Computed values

formula; symmetry; case; functional; remark; result
amorphous organosilica (SiCOH) with a quarter of its siloxane linkages replaced by Si-CH2-Si (represented by Si32C16O48H32); -; one HF molecule; transition-state theory on rev-vdW-DF2 on r2SCAN+rVV10 geometries; "not checked against measurements; the glass is a bond-switching model; uncertain by an order of magnitude or more; a real film may be far more permeable"; "log10 of the permeability in mol/(m s Pa) (dilute gas, 200 °C, median over 5 cells) -14.7; log10 of the permeability in mol/(m s Pa) (dilute gas, 400 °C, median over 5 cells) -14.8"
OH-terminated α-cristobalite SiO2(101) with 4.9 single Si-OH groups per nm²; -; "band of the Si-O stretch of OH bonded to Si (mixed with the bend of OH bonded to Si; motion of the slab's own bonds; the lower in wavenumber of 2 such; one mode per cell) at the reacting site after the step Hf-O-H* + ZrCl4 → Hf-O-ZrCl3* + HCl (earlier: HfCl4 binds at O-H and loses Cl as HCl, then H2O replaces the grafted group's Cl with OH, releasing HCl (three times)), A_cell = 1.6 nm²"; r2SCAN+rVV10; "not checked against measurements; the product may have lower forms"; infrared intensity (per cell, field normal to the surface) 4.9 km/mol
reaction cyclo[C(CCH)CCHCHCHCH]* → cyclo[C(C)CCHCHCHCH]* + CH* on Mo(110) precovered with 10.7 O per nm²; -; lateral cell area: 1.12 nm²; harmonic transition-state theory on r2SCAN+rVV10//rev-vdW-DF2; "the same calculation in rev-vdW-DF2 missed its lab check on clean surfaces' barriers; the layer rearranges into a higher form than its reference, and a lower one may exist; the layer has a lower arrangement that the search missed; the barrier may be too high, as the path starts above the reactants' lowest state"; "log10 of the forward rate constant in s⁻¹ (200 °C) -2.4; log10 of the forward rate constant in s⁻¹ (300 °C) 0.2; log10 of the forward rate constant in s⁻¹ (400 °C) 2.1"
amorphous indium gallium zinc oxide with an atomic ratio of In:Ga:Zn = 1:1:2; -; "H atom (neighbours Zn at 1.61 Å (which has 3 O), Ga at 1.73 Å (4 O); nearest O at 2.61 and 2.68 Å) at an O vacancy holding one H (charge -1; as H on metal; the missing O was bonded to 1 In, 1 Ga and 2 Zn; nearest metals Zn at 2.1 Å, In at 2.3 Å, Zn at 2.3 Å, Ga at 2.5 Å and Ga at 3.4 Å)"; r2SCAN; "such values missed their lab check, which had only other elements; a learned potential made the glass; metals trap two of the electrons, and in HSE06 such forms are almost never as stable as charge +1; includes a lasting rearrangement of the glass"; "quadrupole coupling C_Q of ²H 0.080 MHz; field-gradient asymmetry η 0.27"
zinc blende Ge0.5Si0.5; No. 216; Se_Ge, ordered structure, +2 charge state; PBEsol; from a small supercell, whose images affect the defect strongly; on-site force constant of Se (in any direction) 6.7 eV/Å²
a free-standing (001) film of 6 cation layers cut from polar orthorhombic (Pca21) Hf0.5Zr0.5O2; -; polar axis c, Hf and Zr in alternate planes, with 2 × (O added as a peroxide) on each face per 26 Å² cell, faces named by its polarization as cut; r2SCAN+rVV10; "not checked against measurements; the film left that phase as it relaxed, and what it became depends on the search"; "mean cation Bader charge in cation layer 1 (counted from the polarization's positive face) 2.63 e; mean cation Bader charge in cation layer 2 (counted from the polarization's positive face) 2.67 e; mean cation Bader charge in cation layer 3 (counted from the polarization's positive face) 2.66 e; mean cation Bader charge in cation layer 4 (counted from the polarization's positive face) 2.66 e; mean cation Bader charge in cation layer 5 (counted from the polarization's positive face) 2.66 e; mean cation Bader charge in cation layer 6 (counted from the polarization's positive face) 2.61 e"
clean NiSi(010) surface (indexed in Pnma with b as the shortest axis); -; intact adsorbed Mo(CO)6, surface coverage 0.89 nm⁻²; r2SCAN on r2SCAN+rVV10 geometries; "the thin slab distorts; the surface is metastable, as it has a lower form; at best metastable, as a reacted form is lower; a bond of the surface opens"; work function with the adsorbate 5.01 eV
free-standing ZrO2 slab (parent phase: tetragonal P42/nmc, orientation: (101), cation layers: 3); -; indices w.r.t. 3.6×3.6×5.2 Å cell, O swapped for 2 F on both sides, 4× per side per 45 Å²; r2SCAN+rVV10; "not checked against measurements; it may have no barrier to the lower form; only metastable"; "mean bond length of O bound to 4 cations (at the surface) 2.21 Å; mean Bader charge of O bound to 4 cations (at the surface) -1.37 e"
TaNF3* → TaNF2* + F* on the N-terminated ε-TaN(10-11) surface; -; -; rev-vdW-DF2; this method puts whole depositions too far uphill; reaction energy (each species adsorbed separately) -0.57 eV
O_ads on the S surface of free-standing monolayer 2H-MoSSe (Janus); -; -; rev-vdW-DF2; not checked against measurements; binding energy of the free neutral atom to the sheet (positive if bound) 3.66 eV
solid Ag(C10H10F7O2)(PEt3) (C10H10F7O2 has SMILES CC(C)(C)C(=O)C=C([O-])C(F)(F)C(F)(F)C(F)(F)F); -; molecular crystal, space group Pbcn, 8 formula units per primitive cell; rev-vdW-DF2; "this method missed its lab check on differences between like compounds; melting and decomposition are ignored; this method overstates metal-organics' vapor pressures, on average over tenfold; a very soft mode may overstate the entropy and pressure; this functional's sublimation energies depend on the pseudopotentials"; "log10 of the vapor pressure in Pa (25 °C) -4.7; log10 of the vapor pressure in Pa (100 °C) 0.1; log10 of the vapor pressure in Pa (150 °C) 2.3; log10 of the vapor pressure in Pa (200 °C) 4.1; sublimation temperature at a vapor pressure of 1 Torr 418 K"
gaseous CHF2; -; name: difluoromethyl radical; binary-encounter-Bethe (BEB) theory on Hartree-Fock orbitals with an ωB97M-V threshold; not checked against measurements; electron energy at the peak of the ionization cross section 113 eV
the gas-phase dissociative electron attachment e⁻ + ZrMeCl2 → ZrCl2 + CH3⁻; -; -; ωB97M-V//ωB97X-D3(BJ); not checked against measurements; thermochemical threshold energy at 0 K 3.12 eV
parallel bilayer of HfS2 on H-MoTe2 in AbA AbC stacking; -; anion positions in capital letters, lowest plane first, strained to remove the lattice mismatch; HSE06-D3(BJ) on r2SCAN+rVV10 geometries; "not checked against measurements; sensitive to the layer spacing, which this method didn't relax"; energy relative to AbA BcA stacking 134.40 meV per unit cell
gaseous NbMe; -; name: methylniobium; r2SCAN-D4//ωB97X-D3(BJ); not checked against measurements; "adiabatic ionization energy 6.79 eV; vertical electron affinity 0.48 eV"
corundum (aluminum(III) oxide); -; (Mg_Al–H_i) defect complex, charge +1, spin 1/2, about C1 symmetry, nucleus: Al with 6 O at 1.84 to 2.05 Å, 1.99 Å from the atom with the most spin; DD-PBE0 on HSE06 geometries; "this charge is never the stable one; the isotropic part lacks core polarization"; "isotropic ²⁷Al hyperfine coupling a -12.9 MHz; axial ²⁷Al hyperfine coupling b (A∥ = a + 2b) 1.02 MHz"
Co (cobalt metal); No. 194; Co vacancy at the basal ⟨a⟩-type edge dislocation, dislocation with 1/3⟨11-20⟩ Burgers vector on the (0001) slip plane, line parallel to ⟨1-100⟩, supercell length 8.7 Å per defect along the line; RPBE; -; distance of its best site from the core's centre 3.8 Å
AlN(10-10), with one OH on each top Al and one H on each top N, after adsorbing 1.1 HF per nm²; -; reaction HF(g) → HF(surface, split or whole), A = 0.93 nm² per surface cell; RPBE//r2SCAN+rVV10; "not checked against measurements; a rebuilt layer, which a real surface needn't reach; the starting surface has a lower form"; mean reaction energy (from zero up to this coverage) -2.26 eV
amorphous SiCN:H with a hydrogen content of 39 at.% (simulation cell Si36N22C28H54); -; reaction Si-C + CH3OH → Si-OCH3 + H-C of one molecule with one Si-C bond, single typical site: bond length 1.89 Å, Si under attack with 3 N and 1 C neighbors, departing C with 2 H and 2 Si neighbors and angles to the bond of 107°, 110° and 115°; rev-vdW-DF2 on r2SCAN+rVV10 geometries; "the same calculation in r2SCAN+rVV10 missed its lab check on reaction energies; the glass is a bond-switching model"; reaction energy (from the free gas and the empty glass, negative if favourable) 0.40 eV
gaseous IrMeCl3; -; name: trichloro(methyl)iridium; ωB97M-V//ωB97X-D3(BJ); -; change in the cation's energy on relaxing from the neutral's geometry -0.53 eV
Ru(C2H4)Cp(CO)2 adsorbed on Ru(10-11); -; -; RPBE//rev-vdW-DF2; "the same calculation in rev-vdW-DF2 missed its lab check; a ligand is bound by another atom than usual; some starts fell apart, so it may be short-lived"; formation energy (against Ru(s), CH4(g), H2O(g) and H2(g)) 10.31 eV
gas-phase reaction Hf(OMe)4 + NH3 → Hf(NH2)(OMe)3 + MeOH; -; -; ωB97M-V//PBE0-D3(BJ); "not checked against measurements; the saddle lies below the separated products; the barrier from the reactants' complex may be much higher"; "activation enthalpy at 298 K (one step, from separated reactants) 35.2 kJ/mol; Gibbs energy of activation at 298 K and 1 bar (one step, from separated reactants) 78 kJ/mol; Gibbs energy of activation at 500 K and 1 bar (one step, from separated reactants) 106 kJ/mol; Gibbs energy of activation at 700 K and 1 bar (one step, from separated reactants) 133 kJ/mol"
reaction Al(CH3CH(CH2)CH3)3Br* → Al(CH3CH(CH2)CH3)2Br* + CH3CH(CH2)CH3* on Al-terminated γ-TiAl(110); -; -; RPBE//rev-vdW-DF2; this method puts whole depositions too far uphill; reaction energy (each species adsorbed separately) -0.17 eV
gaseous AuCl(PF3); -; name: chloro(trifluorophosphine)gold; ωB97M-V without VV10//ωB97X-D3(BJ); -; dipole moment 4.52 D
one Pt atom on free-standing monolayer 1H-TaS2 with two S vacancies, one in each face and as close as they can be; -; -; r2SCAN+rVV10 on rev-vdW-DF2 geometries; "this method missed its lab check; noisy, as this method makes the sheet falsely magnetic"; "binding energy (at its deepest site, against the free atom, positive if bound) 7.37 eV; energy relative to the free atom (at the transition state for passing through) -6.35 eV; energy relative to an adatom on the pristine sheet (at its deepest site) -3.63 eV; energy relative to an adatom on the pristine sheet (at the transition state for passing through) -2.61 eV"
gas-phase ligand-exchange reaction ScBr3 + AlI3 → ScBr2I + AlBrI2; -; -; collision-limit rate theory on r2SCAN-D4//ωB97X-D3(BJ); "not checked against measurements; no saddle was found, and the real rate may be far lower; the pair may be trapped as a complex"; "log10 of an upper bound on the rate constant in cm³ molecule⁻¹ s⁻¹ (100 °C, high-pressure limit) -9.8; log10 of an upper bound on the rate constant in cm³ molecule⁻¹ s⁻¹ (200 °C, high-pressure limit) -9.8; log10 of an upper bound on the rate constant in cm³ molecule⁻¹ s⁻¹ (300 °C, high-pressure limit) -9.7; log10 of an upper bound on the rate constant in cm³ molecule⁻¹ s⁻¹ (400 °C, high-pressure limit) -9.7"
aqueous [Au(SO4)(H2O)]⁻; -; "linear, singlet, ligand bound by 1 sulfuryl O; ligand, in any protonation state: sulfate"; ωB97M-V/SMD//B3LYP-D4 with 12 explicit outer waters; -; total intrinsic atomic orbital charge on the outer waters -0.18 e
Co_W–V_Se complex in free-standing monolayer 2H-WSe2; -; -; rev-vdW-DF2; such values missed their lab check; "transition level above valence band (+1/0) 0.22 eV; transition level below conduction band (+1/0) 1.38 eV; transition level relative to the vacuum level (+1/0) -5.09 eV; transition level above valence band (0/-1) 1.18 eV; transition level below conduction band (0/-1) 0.42 eV; transition level relative to the vacuum level (0/-1) -4.13 eV"
zinc blende indium monophosphide; No. 216; In_i, charge +2, spin 1/2, about Td symmetry, nucleus: P with 5 In at 2.62 to 2.69 Å, 2.62 Å from the atom with the most spin, mean of 4 alike; HSE06; the isotropic part lacks core polarization; "isotropic ³¹P hyperfine coupling a 169 MHz; axial ³¹P hyperfine coupling b (A∥ = a + 2b) 9.63 MHz"
aqueous equilibrium [Sc(H2O)7]³⁺ + NH3 ⇌ [Sc(NH3)(H2O)7]³⁺; -; -; PBE0-D3(BJ)/SMD//B3LYP-D4 with no outer waters; "the same calculation in ωB97M-V/SMD missed its lab check; the method's mean absolute error on like measurements is 8.8 log units"; log10 of the binding constant at 25 °C 1.5
amorphous-like RuO2 layer on Ru(0001) with 3.8 surface OH per nm² (modelling Ru's native oxide); -; "HfCl4 adsorbed on a full inhibitor layer of (dimethylamino)trimethylsilane (bound by SiMe3(NMe2) + H* → SiC3H9* + C2H7N; 2.5 per nm²), slab cell with a surface area of 1.57 nm²"; rev-vdW-DF2//r2SCAN+rVV10; "not checked against measurements; its electronic state is in doubt; one patch of a glass that a learned potential made"; molecular adsorption energy (negative if bound) -0.35 eV
amorphous HfO2 with 6.7 OH per nm²; -; "reaction O-H* + Hf(MeCp)2Me(OMe) → O-Hf(MeCp)2Me* + MeOH (Hf(MeCp)2Me(OMe) = methoxo(methyl)bis(methylcyclopentadienyl)hafnium) at a full inhibitor layer of (dimethylamino)trimethylsilane (bound by SiMe3(NMe2) + H* → SiC3H9* + C2H7N; 2.5 per nm²), 1.19 nm² cell"; r2SCAN+rVV10; "not checked against measurements; a surface atom is drawn up, over an unknown barrier; an unconfirmed saddle; one patch of a glass that a learned potential made"; "transition-state energy (relative to the separated reactants) 1.50 eV; activation barrier (from the adsorbed state) 2.32 eV; shift of the transition-state energy by the inhibitor (inhibited less uninhibited surface, each at its best site) 2.21 eV"